DFT results

ordered Zn0.5Hg0.5S0.5Se0.5 (Cc) | AK13 | hole effective mass (harmonic mean over directions) 0.353 m_0
Pt4PdLa (Cmmm) | rev-vdW-DF2 | N(E) within ~0.2 eV of EF 0.766 states/eV per atom